Computed values

Q: What does PBE give for a NbW<sub>2</sub>Mo<sub>3</sub>(010) slab (Amm2) (slab thickness = 6.8 Å)?
A: The density of states within about 0.2 eV of the Fermi level is 0.932 states/eV per atom.

Task: estimate the PBE+D3(BJ) result for an atomically thin sheet of Mo<sub>2</sub>S<sub>2</sub>SeTe (Cm) (2-layer).
Answer: hole mass (harmonic mean over directions) 1.406 m_e

Q: What does HSE03 give for BAlAsSb (R3m)?
A: The theoretical band gap is 1.17 eV.

Task: estimate the PET-MAD-S 1.6+D3(BJ) (machine-learned potential) result for a sheet of ZrNCl (R-3m) (2 layers).
Answer: cleavage energy 0.27 J/m²

Q: What does PBE give for a Ni<sub>3</sub>In<sub>2</sub>Bi<sub>2</sub>(001) slab (C2/m) (slab thickness = 10.2 Å)?
A: The density of states within about 0.2 eV of the Fermi level is 0.504 states/eV per atom.

Q: What does r2SCAN+rVV10 give for AlInGaPSb<sub>2</sub> (C222<sub>1</sub>) (remark: doubtful: it includes the strain energy of another functional's geometry)?
A: The energy of mixing from In2GaPSb2 and Al2GaPSb2 in the I-4m2 structure is -4.401 meV/atom.

Task: estimate the PBE result for Si substituting for Sb (next to 2 Al and 2 Ga) in GaAl2Sb3 (Cm) (1 in 15).
Answer: theoretical gap between filled and empty levels 0.000 eV

Task: estimate the PBE result for TaW<sub>3</sub>Si<sub>8</sub> (C2/m).
Answer: density of states within about 0.4 eV of the Fermi level 0.212 states/eV per atom